Calculated properties

Q: What does PBEsol give for NbCo2Ag in Pm-3m?
A: The reflectivity at 589 nm is 63.75 %, the optical constant k at λ = 589 nm is 4.293 and the index of refraction at 193 nm is 1.139.

Q: What does GW (G₀W₀@r²SCAN) give for SrCaSe4 in P4/nbm (at the lattice parameters of SrCaTe4)?
A: The reflectivity at 589 nm is 15.78 %, the index of refraction at 589 nm is 2.318, the optical constant k at λ = 589 nm is 0.000, the index of refraction at 193 nm is 2.028 and the optical constant k at λ = 193 nm is 1.470.

Q: What does HSE06 give for Pb3Be3S2Se4 in Cm (remark: doubtful: the k-mesh, or the interpolation on it, may be too coarse)?
A: The reflectivity at 589 nm is 27.25 %, the index of refraction at 589 nm is 3.182 and the optical constant k at λ = 589 nm is 0.087.

Task: estimate the r2SCAN result for Sr2Pt4Si3 in I-4m2 (biaxial ε∥ = -2%, (100) plane).
Answer: reflectivity at 589 nm 46.90 %, index of refraction at 589 nm 2.420, optical constant k at λ = 589 nm 2.556, index of refraction at 193 nm 1.492 and optical constant k at λ = 193 nm 1.610

Task: estimate the PBEsol result for AgCu in P4/mmm.
Answer: reflectivity at 589 nm 75.03 %, index of refraction at 589 nm 0.847, optical constant k at λ = 589 nm 3.187 and optical constant k at λ = 193 nm 1.343

Task: estimate the PBEsol result for WRuCu in I4mm.
Answer: reflectivity at 589 nm 52.59 %, index of refraction at 589 nm 4.047, optical constant k at λ = 589 nm 2.945 and index of refraction at 193 nm 1.241

Task: estimate the r2SCAN result for AuCu2GaS4 in I-42m ((001) in-plane biaxial strain of +2%, no out-of-plane cell relaxation).
Answer: reflectivity at 589 nm 3.380 %, index of refraction at 589 nm 1.346, optical constant k at λ = 589 nm 0.262, index of refraction at 193 nm 2.139 and optical constant k at λ = 193 nm 1.358

Q: What does PBEsol give for YLu2Au3 in P4/mmm (remark: doubtful: two programs disagree under PBEsol)?
A: The reflectivity at 589 nm is 56.36 %, the index of refraction at 589 nm is 1.243 and the index of refraction at 193 nm is 1.620.